Formula & Space group & Case & Functional & Remark & Nearest P–Co separation [angstrom] & Nearest P–Al separation [angstrom] & off-center displacement of P from the vacancy at the nearest ideal Al site [angstrom] & Site-to-site distance d for the P jump [angstrom] \\
\hline
CoAl & Pm$\bar{3}$m, cubic & diffusion of interstitial P, highest-lying saddle configuration for diffusion in 3D, phosphorus neighboured by 2 Co and 3 Al, host aluminum dislodged from lattice sites & r²SCAN & run without spin, though r2SCAN would give the crystal moments & 1.96 & 2.08 & 1.32 & 1.08 \\